compound & symmetry & method & reflection dip wavelength λ_dip [nm] & reflectance at the local minimum of the reflection spectrum [%] \\
\hline
tetragonal Ta2NbMo3 & P4/mmm & DFT-r2SCAN & 500 & 50 \\
tetragonal Ca2Pd3ZnAs4 & P-4m2 & DFT-r2SCAN & 480 & 32 \\
Ta4AlGeC2 & P-6m2 & DFT-r2SCAN & 500 & 42 \\
orthorhombic Ag5SiS4 & Pmmn & DFT-r2SCAN & 570 & 19 \\
cubic NbMnIrGa & F-43m & DFT-r2SCAN & 460 & 45 \\
tetragonal YZrAs & I4/mmm & DFT-r2SCAN & 490 & 40 \\
trigonal Sc2HfRu3 & P-3m1 & DFT-r2SCAN & 720 & 34 \\
rhombohedral SrCuGaAl & R3m & DFT-r2SCAN & 560 & 41 \\